DFT results

Crystal	Space group	System	Method	Lowest optical phonon at the zone centre (negative if imaginary) [cm⁻¹]
rutile tin(IV) oxide	P4_2/mnm, no. 136	+2% axial strain along [001] at fixed cross-section	DFT (LDA)	71.99
rhombohedral sodium bismuth disulfide (NaBiS2)	R-3m, no. 166	(0001) biaxial strain, ε = -1%	DFT-PBE	86.06
MgGeN2	P3m1	-	PET-OMat-S+D3(BJ) (machine-learned potential)	142.2
rhombohedral Sb2Se2Te	R-3m, no. 166	(0001) biaxial strain, ε = -1%	DFT (LDA)	60.03